(10-10) wurtzite ZnS surface (P6_3mc), t_film = 16.4 Å; PBE; IP 5.97 eV; vs experimental value: ZnS (phase not stated): ionisation energy = 7.5 eV (photothreshold)
TiSiO4 (P21), (001) surface, 4.8 Å film; RPBE; IP 5.81 eV
hafnium oxide (HfO2), (100)-oriented film, t ≈ 10 Å, outermost O atoms replaced with Se; LAK; IP 5.95 eV
(10-10) 4H-SiC surface (P6_3mc), H-capped slab of thickness 8.0 Å; PBE+D4; IP 5.03 eV
barium silver titanium sulfide (BaAg2TiS4) (I222), (010) surface, t_film = 3.5 Å; rev-vdW-DF2; IP 5.88 eV
potassium lutetium fluoride (KLuF4) (R-3m), (11-20) surface, t_film = 7.8 Å; PBE; IP 7.26 eV
(11-20) La2O2Se surface (P-3m1), t_film = 8.1 Å; HSE06@PBE; IP 4.71 eV
(11-20) ordered InP0.5Sb0.5 surface (P3m1), t_film = 6.7 Å; revPBE+D3(BJ); IP 4.79 eV
stishovite (SiO2), (100) surface, t_film = 10.5 Å; HSE06@PBE; IP 10.01 eV; vs experimental value: SiO2 (amorphous): ionisation energy = 9.4 eV
B2AsSb (P3m1), (11-20) surface, 3.6 Å film; PBEsol; IP 5.25 eV
SnGe4Se2Te3 (Cm), (010) surface, 8.2 Å film; LDA; IP 4.86 eV
scandium copper indium oxide (ScCu3In2O6) (C2/m), (010) surface, t_film = 14.8 Å; r²SCAN+rVV10; IP 4.30 eV
GaGeTe (R-3m), sheet, 2 layers; r²SCAN+D3(BJ); IP 4.85 eV
Cd2MgSeTe2 (P3m1), (11-20) surface, 4.5 Å film; PBE; IP 5.71 eV
(010) ordered Ga0.2Al0.8As surface (Cm), t_film = 4.0 Å; optB88-vdW; IP 5.79 eV
NaGaO2, sheet; PW91 (remark: doubtful); IP 1.90 eV
wurtzite HgSe (P63mc), (11-20) surface, 6.5 Å film; PBEsol; IP 5.53 eV; vs experimental value: HgSe (F-43m): ionisation energy = 5.8 eV (photoelectric threshold)
sodium yttrium fluoride (NaYF4) (R-3m), (11-20) surface, t_film = 7.9 Å; PBEsol; IP 7.71 eV
K2Sb2HfS6 (P-3), (10-10) surface, 11.7 Å film; PBEsol; IP 4.07 eV
(11-20) GaBSb2 surface (P3m1), t_film = 4.0 Å; PBEsol; IP 5.07 eV
Ge4S3Se5 (C2), (100) surface, 5.1 Å film; PBEsol; IP 5.62 eV
indium chloride (InCl) (Cmcm), (001) surface, t_film = 20.3 Å; HSE06@PBE; IP 5.23 eV
platinum sulfide (PtS2) (P-3m1), freestanding sheet, 1 layer thick; PBE; IP 6.35 eV
cesium yttrium mercury selenide (CsYHgSe3) (Cmcm), (110) surface, t_film = 8.1 Å; r²SCAN; IP 5.39 eV